At the DFT-PBEsol level, Al6Ge5 (space group R-3c) shows a cell length a of 11.43 angstrom and a length of lattice vector c of 11.64 angstrom. At the DFT (r2SCAN) level, a neutral vacant chromium site (Va_Cr) in trigonal Ag2CrO2 (space group No. 164) (supercell size: 35 atoms, reference: pure elements) (remark: doubtful) shows a defect formation energy of 5.86 eV. According to PET-OMat-S (machine-learned potential), a neutral vacant tellurium site (Va_Te) (next to 1 Mo and 2 V) in orthorhombic Mo3VS4Te4 (space group No. 44) (supercell size: 24 atoms, reference: pure elements) (remark: doubtful: it includes the strain energy of another functional's geometry) has a defect formation energy of 1.94 eV. At the SOGGA level, orthorhombic Nb13Au3 (space group No. 47) shows a near-Fermi-level density of states (DOS, window half-width ≈ 0.4 eV) of 1.062 states/eV per atom. At the r2SCAN+D3(BJ) level, orthorhombic BaIrAs2 (001) (space group No. 63) (6.8-Å-thick slab) shows a WF of 3.27 eV. According to hybrid DFT (HSE06), cubic TiPdNiAl (110) (space group No. 216) (12.8-Å-thick slab) has a WF of 4.31 eV. At the PET-MAD-S 1.6 (machine-learned potential) level, orthorhombic Ti2ZnAl3 (space group No. 65) shows a modulus of rigidity (Hill average) of 70.36 GPa, an E_VRH of 171.2 GPa, an isotropic Poisson ratio (VRH) of 0.217, a longitudinal wave velocity of the polycrystalline aggregate of 6.695 km/s, a shear sound speed (polycrystalline) of 4.026 km/s and a θ_D from the mean sound velocity of 532.4 K. According to HISS, hexagonal La3NiSn (space group No. 194) has a calculated E_g of 0.00 eV. At the DFT-PBEsol level, orthorhombic Pd3NiZn2 (010) (space group No. 65) (12.7-Å-thick slab) shows a near-Fermi-level density of states (DOS, window half-width ≈ 0.2 eV) of 0.768 states/eV per atom, a near-E_F spin polarization of -47.94 % and a maximum site-projected spin moment of 0.405 μ_B. At the hybrid DFT (HSE06) level, a scandium-on-titanium substitution (Sc_Ti) (site 1 of 3) in monoclinic Ti5Ge (space group No. 12) (on 1 of 30 sublattice sites) shows a near-Fermi-level density of states (DOS, window half-width ≈ 0.4 eV) of 0.687 states/eV per atom. At the hybrid DFT (HSE06) level, a niobium-on-tantalum substitution (Nb_Ta) in monoclinic Ba2LaTaO6 (space group No. 12) (on 1 of 4 sublattice sites) shows a calculated largest energy gap near the Fermi level of 4.878 eV and a calculated E_LUMO − E_HOMO of 4.878 eV. According to HSE12, Pd substituting for Li in RbLiCdS2 (space group I-4m2) (1 in 5) has a calculated E_LUMO − E_HOMO of 1.681 eV, a total magnetic moment per cell of 1 μ_B and a maximum site-projected spin moment of 0.613 μ_B. According to DFT-PBEsol, the (100) surface of NbFeNiGa (space group I-4m2) (7.7 Å film) has a near-Fermi-level density of states (DOS, window half-width ≈ 0.2 eV) of 0.966 states/eV per atom. According to HISS, tetragonal Fe4CoSi (101) (space group No. 123) (10.6-Å-thick slab) has a WF of 3.74 eV. At the MS2 level, tetragonal K2Cu2SiC3 (space group No. 107) shows an electron effective mass m* of 0.47 m_0. At the DFT (r2SCAN) level, a gold-on-silicon substitution (Au_Si) in zinc-blende Si0.5Ge0.5 (12.5% Au doping) (remark: doubtful) shows a total magnetic moment per cell of 0.282 μ_B and a maximum site-projected spin moment of 0.039 μ_B. At the hybrid DFT (HSE06) level, the (11-20) surface of CoPdGe2Si2 (space group R3m) (7.9 Å film) shows a calculated E_g of 0.00 eV. At the DFT-PBEsol level, Cu substituting for Ti in TiRh3 (space group Pm-3m) (1 in 8) shows a near-Fermi-level density of states (DOS, window half-width ≈ 0.4 eV) of 0.945 states/eV per atom. According to DFT (r2SCAN), W3AgRh8 (space group P1) (far pair) has a closest separation of the Ag atom pair of 4.398 angstrom. According to PET-MAD-S 1.6 (machine-learned potential), Cs2Rb2HgBi2 (space group R-3m) has a volume of 55.5 Å³/atom. According to hybrid DFT (HSE06), monoclinic InAl3AsSb3 (010) (space group No. 8) (10.8-Å-thick slab) has a surface formation energy of 0.54 J m-2. At the DFT-PBEsol level, orthorhombic TiTaNi2Al2Si2 (space group No. 25) shows a near-Fermi-level density of states (DOS, window half-width ≈ 0.4 eV) of 0.694 states/eV per atom, a modulus of rigidity (Hill average) of 68.58 GPa, an E_VRH of 179.1 GPa, a maximum zone-centre vibrational frequency of the computational cell of 413.4 cm-1, an isotropic Poisson ratio (VRH) of 0.306 and a longitudinal wave velocity of the polycrystalline aggregate of 5.929 km/s. According to DFT-PBEsol, a neutral vacant titanium site (Va_Ti) in trigonal NaTi2Cl6 (space group No. 162) (supercell size: 27 atoms, reference: pure elements) (remark: doubtful: it relaxed to a cell whose proportions differ from the given one's by over 8%) has a defect formation energy of 1.90 eV. According to DFT (r2SCAN), an yttrium-on-scandium substitution (Y_Sc) in tetragonal Sc2ZnAl (space group No. 123) (6.25% Y doping) has a near-Fermi-level density of states (DOS, window half-width ≈ 0.4 eV) of 0.565 states/eV per atom. According to hybrid DFT (HSE06), a neutral In-on-La antisite (next to 2 In and 10 La) in La7In (space group Fm-3m) (32-atom cell) has a near-Fermi-level density of states (DOS, window half-width ≈ 0.4 eV) of 1.152 states/eV per atom. According to r2SCAN+SOC, tetragonal LaIrGeN (space group No. 129) has a formation energy from the elements of -1.03 eV per atom. At the DFT (r2SCAN) level, a cobalt-on-gold substitution (Co_Au) in tetragonal CaPdAuAg (space group No. 119) (on 1 of 8 sublattice sites) shows a substitution energy of 1.90 eV. At the PBEsol+D3 level, C substituting for O (site 3 of 4) in CaAl2O4 (space group P21/m) (12.5% C) (remark: doubtful) shows a calculated largest energy gap near the Fermi level of 1.878 eV. At the GAM level, neutral interstitial carbon (C_i) in monoclinic Zr8C3N2 (space group No. 12) (simulation box of 26 atoms) shows a near-Fermi-level density of states (DOS, window half-width ≈ 0.4 eV) of 0.336 states/eV per atom. According to TASK, β-platinum dioxide (001) (4.7-Å-thick slab) has a WF of 5.16 eV. At the r2SCAN-L level, monoclinic Ti3Si2Ge4 (space group No. 5) (remark: doubtful: it includes the strain energy of another functional's geometry) shows a formation energy referenced to the P6222 phases of TiSi2 and TiGe2 of 21.20 meV atom⁻¹. According to DFT (LDA), an indium-on-germanium substitution (In_Ge) (site 1 of 2) in tetragonal ordered Sn0.0625Ge0.125Si0.8125 (space group No. 111) (on 1 of 4 sublattice sites) (remark: doubtful) has a total magnetic moment per cell of 0.078 μ_B and a maximum site-projected spin moment of 0.005 μ_B.